Calculated properties

Slack's formula on r2SCAN's elastic constants run on cubic spinel cadmium indate finished: lattice thermal conductivity at 300 K from the Slack model = 2.44 W m-1 K-1
Slack's formula on r2SCAN+U's elastic constants run on popovite (Cu5O10As2) finished: lattice thermal conductivity at 300 K from the Slack model = 3.1 W m-1 K-1